DFT results

amorphous SiO2 with 4.1 OH per nm², reaction O-H* + O-Cu(hfac)* → (O)2Cu* + Hhfac (later ligand exchange; following O-H* + Cu(hfac)2 → O-Cu(hfac)* + Hhfac; the grafted Cu is bonded to one O and one OH of the surface), 1.45 nm² cell
functional: transition-state theory on rev-vdW-DF2//r2SCAN+rVV10
remark: r2SCAN+rVV10 missed its lab check on barriers; a higher saddle may lie on the way; a lower path may exist; may be largely strain; one patch of a glass that a learned potential made; the products lie above the transition state
log10 of the rate constant in s⁻¹ at 100 °C: -5.7
log10 of the rate constant in s⁻¹ at 200 °C: -1.8
log10 of the rate constant in s⁻¹ at 300 °C: 0.7
log10 of the rate constant in s⁻¹ at 400 °C: 2.5

2×1-reconstructed Si(100) surface with each dimer atom capped by a single hydrogen atom, reaction Si-H* + Ta(NMe2)5 → Si-NMe2* + TaH(NMe2)4 (ligand's swap with surface hydrogen), 1.18 nm² surface cell
functional: transition-state theory on HSE06-D3(BJ)//r2SCAN+rVV10 with a ωB97M-V cluster correction
remark: not checked against measurements
base-10 logarithm of the forward reaction rate constant (s⁻¹) from the adsorbed complex at 100 °C: -5.5
base-10 logarithm of the forward reaction rate constant (s⁻¹) from the adsorbed complex at 200 °C: -1.9
base-10 logarithm of the forward reaction rate constant (s⁻¹) from the adsorbed complex at 300 °C: 0.5
base-10 logarithm of the forward reaction rate constant (s⁻¹) from the adsorbed complex at 400 °C: 2.1